Simulation summary

Within SCAN, TiO2 in P6222 (remark: doubtful) is found to have a hole effective mass mh* harmonically averaged over directions of 1.755 m0. In experiments on TiO2 (anatase, I41/amd), the hole mass is 0.8 m_e.

cubic BaTiO3 in Pm-3m (+2.4% biaxial strain in the (001) plane) was studied in GGA-PBE (remark: doubtful), where its hole effective mass mh* harmonically averaged over directions equals 1.205 m0.

Within GGA-PBE, GaIn2AlO6 in R3 is found to have a hole effective mass mh* harmonically averaged over directions of 1.898 m0.

Within GGA-PBE, BaSnTi2O6 in Pmm2 (remark: doubtful) is found to have a hole effective mass mh* harmonically averaged over directions of 0.982 m0.

Within r²SCAN, thortveitite-type Mg2As2O7 (+2% strain along the [100] axis, no transverse cell relaxation) (remark: doubtful) is found to have a hole effective mass mh* harmonically averaged over directions of 2.645 m0.

Y2ScInN4 in P2/m (-1.6% biaxial strain in the (001) plane) was studied in GGA-PBEsol, where its hole effective mass mh* harmonically averaged over directions equals 0.428 m0, its E(ε) − E(0) equals 8.813 meV/atom and its ⟨σ∥⟩ (tension positive) equals -6.735 GPa.

Within LDA, SiO2 in Fddd ((001) in-plane biaxial strain of +1%) is found to have a hole effective mass mh* harmonically averaged over directions of 2.268 m0.

BaSrZr2O6 in P4/mmm (at 4.5 gigapascals) was studied in TPSS (remark: doubtful), where its hole effective mass mh* harmonically averaged over directions equals 1.240 m0.

Within RPBE, GeSi3 in Cm (uniaxial strain ∥ [001]: -2%) is found to have a hole effective mass mh* harmonically averaged over directions of 0.269 m0.

LuZn3PAs2 in P-6m2 (+1% strain along the [0001] axis, no transverse cell relaxation) was studied in PBEsol+U (remark: doubtful), where its hole effective mass mh* harmonically averaged over directions equals 0.189 m0.

Within GGA-PBEsol, Hf2Zr3O10 in R-3m ((0001) in-plane biaxial strain of +2%) is found to have a hole effective mass mh* harmonically averaged over directions of 0.708 m0, an E(ε) − E(0) of 7.632 meV/atom and a ⟨σ∥⟩ (tension positive) of 5.834 GPa.

Cu2InScO4 in P-3m1 was studied in GGA-PBEsol (remark: doubtful), where its hole effective mass mh* harmonically averaged over directions equals 2.281 m0.

K2ZnZrS4 in F-43m was studied in GGA-PBE (remark: doubtful), where its hole effective mass mh* harmonically averaged over directions equals 1.611 m0.

Within GFN1-xTB (tight binding), WMoS4 in Pm is found to have a hole effective mass mh* harmonically averaged over directions of 0.755 m0.

In2ScAlN4 in Cm (uniaxial strain ∥ [100]: +2%) was studied in GGA-PBE (remark: doubtful), where its hole effective mass mh* harmonically averaged over directions equals 1.655 m0.

Sc2GeSb2Se7 in P-3m1 was studied in LDA (remark: doubtful: the gap is so narrow that the bands may be inverted), where its hole effective mass mh* harmonically averaged over directions equals 0.607 m0.

Al2PAs in P3m1 was studied in GGA-PBEsol, where its hole effective mass mh* harmonically averaged over directions equals 0.325 m0.

Within GGA-PBEsol, Cs3ZnBr5 in I4/mcm (-4.5% biaxial strain in the (001) plane, other dimensions held) (remark: doubtful) is found to have a hole effective mass mh* harmonically averaged over directions of 1.438 m0.

Within r²SCAN, Cu4In3AlO8 in P2/m (+1% uniaxial strain along [001]) (remark: doubtful) is found to have a hole effective mass mh* harmonically averaged over directions of 1.561 m0.

Within GGA-PBE, GeSi5N8 in Pm (-3% biaxial strain in the (001) plane) (remark: doubtful) is found to have a hole effective mass mh* harmonically averaged over directions of 1.549 m0 and an E(ε) − E(0) of 28.08 meV/atom.

Mo4Se5Te3 in P3m1 was studied in GGA-PBE (remark: doubtful: the gap is so narrow that the bands may be inverted), where its hole effective mass mh* harmonically averaged over directions equals 1.234 m0.

Within GGA-PBE, CdBe3S2Se2 in P3m1 is found to have a hole effective mass mh* harmonically averaged over directions of 0.654 m0.

24R-SiC in R3m (strained +2.4% in shear between [0001] and [1-100]) was studied in PBE+D3(BJ), where its hole effective mass mh* harmonically averaged over directions equals 0.629 m0. Experimentally, unstrained SiC (4H, P63mc) has a hole mass of 1 m_e (300 K).

Within LAK, a 2D sheet of In4Se3S is found to have a hole effective mass mh* harmonically averaged over directions of 3.717 m0.

Within PBE+D3(BJ), Cu3TeS3Cl in R3m (biaxially strained by -2.4% in the (10-10) plane, cell otherwise fixed) is found to have a hole effective mass mh* harmonically averaged over directions of 0.852 m0.

Within r2SCAN+D3(BJ)-ATM, Sr2TiSnO6 in Pmm2 (remark: doubtful) is found to have a hole effective mass mh* harmonically averaged over directions of 1.133 m0.

Ag2PbGeTe4 in Ama2 (-2.4% biaxial strain in the (001) plane) was studied in TPSS, where its hole effective mass mh* harmonically averaged over directions equals 0.201 m0, its E(ε) − E(0) equals 4.300 meV/atom and its ⟨σ∥⟩ (tension positive) equals -0.860 GPa.

MgGeO2 in P4mm (at 6 GPa) was studied in rev-vdW-DF2 (remark: doubtful), where its hole effective mass mh* harmonically averaged over directions equals 1.645 m0.

Sc2InAlO6 in R3 ((0001) in-plane biaxial strain of +1%) was studied in mBJ (remark: doubtful), where its hole effective mass mh* harmonically averaged over directions equals 2.148 m0.

Within optB88-vdW, MgIn2HfO6 in P-3m1 (+2.25% strain along the [11-20] axis, no transverse cell relaxation) (remark: doubtful) is found to have a hole effective mass mh* harmonically averaged over directions of 1.956 m0.

Cs2S3 in Cmc21 was studied in GGA-PBE, where its hole effective mass mh* harmonically averaged over directions equals 3.962 m0.

CdSeO4 in Cmcm (uniaxial strain ∥ [100]: +1.5%) was studied in GGA-PBE, where its hole effective mass mh* harmonically averaged over directions equals 1.754 m0, its E(ε) − E(0) equals 0.858 meV/atom and its uniaxial stress (tension positive) equals 1.228 GPa.